r²SCAN gives a Zn atom (bonded to 4 O; 3.99 Å from the defect) at an O vacancy holding one H (charge +1; as H on metal; the missing O was bonded to 2 In and 1 Ga; nearest metals In at 2.1 Å, In at 2.2 Å, Ga at 2.9 Å, Zn at 3.8 Å and Zn at 4.1 Å) in amorphous InGaZnO4 of low density (5.53 g/cm³) (remark: such values missed their lab check; a learned potential made the glass) a quadrupole coupling C_Q of ⁶⁷Zn of -23.0 MHz and a field-gradient asymmetry η of 0.15.